Simulation summary

Si(001) 2x1 (rest of the surface covered with H), reaction Si2Cl6(g) → Si2Cl5* + Cl* (dissociative adsorption) at the two atoms of one dimer (bare Si and bare Si), periodic cell with a 2.36 nm² cross section by transition-state theory on rev-vdW-DF2//r2SCAN+rVV10 (remark: r2SCAN+rVV10 missed its lab check on barriers) → log10 of the rate of crossing the barrier in s⁻¹ (from the gas at 1 Torr, per free site, 400 °C) 2.2, log10 of the rate of crossing the barrier in s⁻¹ (from the gas at 1 Torr, per free site, 600 °C) 1.7, log10 of the rate of crossing the barrier in s⁻¹ (from the gas at 1 Torr, per free site, 800 °C) 1.5, log10 of the rate of crossing the barrier in s⁻¹ (from the gas at 1 Torr, per free site, 1000 °C) 1.3, log10 of the rate constant of crossing the barrier in s⁻¹ (from the adsorbed state, 400 °C) 11.0, log10 of the rate constant of crossing the barrier in s⁻¹ (from the adsorbed state, 600 °C) 11.2
α-quartz SiO2(0001) with 9.7 Q2 silanols (OH groups) per nm², etch step (*O)SiF3 + CF2(g) → SiF3-CF2-*O (CF2 inserting into the Si-O back bond; once the site has reacted with 1 HF), lateral cell area of 1.44 nm² by transition-state theory on ωB97M-V//r2SCAN+rVV10 (remark: r2SCAN+rVV10 missed its lab check on barriers; a higher saddle may lie on the way) → log10 of the rate of crossing the barrier in s⁻¹ (from the gas at 1 Torr, per free site, 25 °C) -23.5, log10 of the rate of crossing the barrier in s⁻¹ (from the gas at 1 Torr, per free site, 250 °C) -13.7, log10 of the rate of crossing the barrier in s⁻¹ (from the gas at 1 Torr, per free site, 600 °C) -8.4, log10 of the rate constant of crossing the barrier in s⁻¹ (from the adsorbed state, 25 °C) -18.0, log10 of the rate constant of crossing the barrier in s⁻¹ (from the adsorbed state, 250 °C) -6.3, log10 of the rate constant of crossing the barrier in s⁻¹ (from the adsorbed state, 600 °C) 0.0
Si0.5Ge0.5(100)-(2×1), with one Cl on each dimer atom, etch step Cl2(g) → Cl (near the surface, with no covalent bond to it) + Cl (on a further Si), with none of the surface's bonds parted (the first reaction of Cl2 near the Si-Si back bond of (*Si)SiCl3; once the site has reacted with 2 Cl2), 1.22 nm² cell by transition-state theory on r2SCAN+rVV10 (remark: this method missed its lab check on barriers; a higher saddle may lie on the way; a lower path may exist; another bond may react more easily; includes the strain of a crowded layer; one random arrangement of the alloy) → log10 of the rate of crossing the barrier in s⁻¹ (from the gas at 1 Torr, per free site, 25 °C) -12.6, log10 of the rate of crossing the barrier in s⁻¹ (from the gas at 1 Torr, per free site, 250 °C) -6.2, log10 of the rate of crossing the barrier in s⁻¹ (from the gas at 1 Torr, per free site, 600 °C) -2.7, log10 of the rate constant of crossing the barrier in s⁻¹ (from the adsorbed state, 25 °C) -6.2, log10 of the rate constant of crossing the barrier in s⁻¹ (from the adsorbed state, 250 °C) 1.3